Simulation summary

Formula  System  Method  Remark  Result
normal spinel MgAl2O4  P_O defect  HSE  -  dNN(P–O) at q = +3 1.72 Å; displacement of P from the lattice site in charge state +3 1.15 Å; dNN(P–Mg) at q = +1 2.35 Å; displacement of P from the lattice site in charge state +1 0.60 Å; dNN(P–Al) at q = 0 2.27 Å; displacement of P from the lattice site in charge state 0 0.47 Å
rhombohedral BaTiO3  P_Ti defect  HSE  this charge state isn't settled  dNN(P–O) at q = +1 1.53 Å; displacement of P from the lattice site in charge state +1 0.50 Å; dNN(P–O) at q = 0 1.54 Å; displacement of P from the lattice site in charge state 0 0.48 Å